Rb<sub>4</sub>NaCuO<sub>2</sub>Se in No. 123 / r2SCAN+rVV10 / zz component of the O electric-field-gradient tensor in its principal axis system 6.49 ×10²¹ V/m² / asymmetry parameter η of the O EFG tensor 0.00 / magnitude of e²qQ/h at the O site 4.02 MHz / highest ν<sub>NQR</sub>(O) 1.21 MHz / zz component of the Se electric-field-gradient tensor in its principal axis system -2.34 ×10²¹ V/m² / asymmetry parameter η of the Se EFG tensor 0.00
PdAgAuSn<sub>2</sub> in No. 129 / DFT (r2SCAN) / zz component of the Pd electric-field-gradient tensor in its principal axis system -2.84 ×10²¹ V/m² / asymmetry parameter η of the Pd EFG tensor 0.00 / magnitude of e²qQ/h at the Pd site 45.3 MHz / highest ν<sub>NQR</sub>(Pd) 13.6 MHz / zz component of the Ag electric-field-gradient tensor in its principal axis system 2.43 ×10²¹ V/m² / asymmetry parameter η of the Ag EFG tensor 0.00
NaBaZr<sub>2</sub>F<sub>11</sub> in No. 88 / DFT (r2SCAN) / zz component of the Na electric-field-gradient tensor in its principal axis system 1.29 ×10²¹ V/m² / asymmetry parameter η of the Na EFG tensor 0.35 / magnitude of e²qQ/h at the Na site 3.23 MHz / highest ν<sub>NQR</sub>(Na) 1.65 MHz / zz component of the Ba electric-field-gradient tensor in its principal axis system -5.91 ×10²¹ V/m² / asymmetry parameter η of the Ba EFG tensor 0.97
Hf2FeCu3Al2 in P3m1 / DFT (r2SCAN) / zz component of the Fe electric-field-gradient tensor in its principal axis system -3.22 ×10²¹ V/m² / asymmetry parameter η of the Fe EFG tensor 0.00
Ca<sub>6</sub>In<sub>2</sub>NF in No. 225 / DFT (r2SCAN) / zz component of the F electric-field-gradient tensor in its principal axis system 0.00 ×10²¹ V/m²
Ba<sub>3</sub>BiO in No. 221 / r2SCAN+rVV10 / zz component of the Ba electric-field-gradient tensor in its principal axis system -16.6 ×10²¹ V/m² / asymmetry parameter η of the Ba EFG tensor 0.00 / magnitude of e²qQ/h at the Ba site 95.0 MHz / highest ν<sub>NQR</sub>(Ba) 47.5 MHz / zz component of the Bi electric-field-gradient tensor in its principal axis system 0.00 ×10²¹ V/m² / zz component of the O electric-field-gradient tensor in its principal axis system 0.00 ×10²¹ V/m²
CsRbEu2Sb2 in P4mm / r2SCAN+rVV10 / zz component of the Cs electric-field-gradient tensor in its principal axis system 0.74 ×10²¹ V/m² / asymmetry parameter η of the Cs EFG tensor 0.00 / magnitude of e²qQ/h at the Cs site 0.061 MHz / highest ν<sub>NQR</sub>(Cs) 0.013 MHz / zz component of the Rb electric-field-gradient tensor in its principal axis system -0.59 ×10²¹ V/m² / asymmetry parameter η of the Rb EFG tensor 0.00
Pd<sub>8</sub>SnAs<sub>2</sub> in No. 2 / DFT (r2SCAN) / zz component of the Sn electric-field-gradient tensor in its principal axis system 16.4 ×10²¹ V/m² / asymmetry parameter η of the Sn EFG tensor 0.37 / zz component of the As electric-field-gradient tensor in its principal axis system -5.74 ×10²¹ V/m² / asymmetry parameter η of the As EFG tensor 0.07 / magnitude of e²qQ/h at the As site 43.1 MHz / highest ν<sub>NQR</sub>(As) 21.6 MHz
CuNi<sub>5</sub>Br<sub>12</sub> in No. 12 / r2SCAN+U+rVV10 / zz component of the Cu electric-field-gradient tensor in its principal axis system 18.2 ×10²¹ V/m² / asymmetry parameter η of the Cu EFG tensor 0.02 / magnitude of e²qQ/h at the Cu site 96.6 MHz / highest ν<sub>NQR</sub>(Cu) 48.3 MHz
γ′-NbCo<sub>3</sub> / DFT (r2SCAN) / zz component of the Nb electric-field-gradient tensor in its principal axis system 0.00 ×10²¹ V/m² / zz component of the Co electric-field-gradient tensor in its principal axis system -1.96 ×10²¹ V/m² / asymmetry parameter η of the Co EFG tensor 0.00 / magnitude of e²qQ/h at the Co site 20.0 MHz / highest ν<sub>NQR</sub>(Co) 4.28 MHz
Sr<sub>2</sub>Ir<sub>12</sub>Si<sub>7</sub> in No. 147 / DFT (r2SCAN) / zz component of the Sr electric-field-gradient tensor in its principal axis system -1.40 ×10²¹ V/m² / asymmetry parameter η of the Sr EFG tensor 0.00 / magnitude of e²qQ/h at the Sr site 10.4 MHz / highest ν<sub>NQR</sub>(Sr) 1.73 MHz
Sc<sub>2</sub>Pd<sub>4</sub>Au<sub>3</sub> in No. 12 / DFT (r2SCAN) / zz component of the Sc electric-field-gradient tensor in its principal axis system 0.59 ×10²¹ V/m² / asymmetry parameter η of the Sc EFG tensor 0.52 / magnitude of e²qQ/h at the Sc site 3.12 MHz / highest ν<sub>NQR</sub>(Sc) 0.650 MHz